{"formula": "Ti2ZrSi3", "sg": "No. 139", "case": "cell parameters taken from ZrPd2Si3", "xc": "r²SCAN", "DOS near EF (about ±0.4 eV) [states/eV per atom]": 0.645}
{"formula": "Nb2AlW12", "sg": "I4/m", "xc": "GGA-PBEsol", "DOS near EF (about ±0.4 eV) [states/eV per atom]": 0.564}
{"formula": "TaMo2VSe8", "sg": "No. 156", "case": "uniaxially strained by +1.5% along [11-20], zero transverse strain", "xc": "rev-vdW-DF2", "DOS near EF (about ±0.4 eV) [states/eV per atom]": 0.324, "spin polarization P close to the Fermi level [%]": -11.03, "maximum local spin moment [μB]": 0.878, "strain energy [meV/atom]": 2.177, "uniaxial normal stress (compression negative) [GPa]": 2.271}
{"formula": "Sn3Pd2Ni6Sb", "sg": "No. 25", "xc": "HSE", "DOS near EF (about ±0.4 eV) [states/eV per atom]": 0.432}
{"formula": "Ti2TaMoC3", "sg": "P-1", "case": "P-1 order with 80% unlike pairs", "xc": "GGA-PBEsol", "DOS near EF (about ±0.4 eV) [states/eV per atom]": 0.428}
{"formula": "Ta2Ni5Pd5", "sg": "Pmmm", "case": "-3% uniaxial strain along [010]", "xc": "GGA-PBEsol", "DOS near EF (about ±0.4 eV) [states/eV per atom]": 0.770, "strain energy [meV/atom]": 6.825, "uniaxial normal stress (compression negative) [GPa]": -5.300}
{"formula": "PbGaCa", "sg": "No. 194", "xc": "AM05", "DOS near EF (about ±0.4 eV) [states/eV per atom]": 0.166}
{"formula": "Fe3Se3S", "sg": "R-3m", "xc": "r²SCAN", "DOS near EF (about ±0.4 eV) [states/eV per atom]": 0.954, "spin polarization P close to the Fermi level [%]": -23.04, "maximum local spin moment [μB]": 3.189}